DFT results

- clean Ru(0001), surface Ru atom (bonded to 9 Ru, and to Mo of the adsorbate; level with the adsorbate-free surface's top heavy atom) beside the adsorbed product of the step MoCl4* → MoCl3* + Cl* (earlier: MoCl5 dissociates at its bond to Cl), surface coverage 0.99 nm⁻²: r²SCAN on r²SCAN+rVV10 geometries (remark: the product may have lower forms) ground-state QTAIM charge of Ru -0.09 e, atoms-in-molecules (AIM) charge on Ru with the core vacancy present and its charge counted -0.40 e
- bare RuAl(110), surface Ru atom (bonded to H, 6 Al and 4 Ru, and to C and Pt of the adsorbate; 0.2 Å above the adsorbate-free surface's top heavy atom) beside intact adsorbed Pt(MeCp)Me3, coverage 1.00 per nm²: r²SCAN on r²SCAN+rVV10 geometries (remark: partly dissociated, with a bond stretched by over 18%; at best metastable, as a reacted form is lower) ground-state QTAIM charge of Ru -1.35 e, atoms-in-molecules (AIM) charge on Ru with the core vacancy present and its charge counted -1.26 e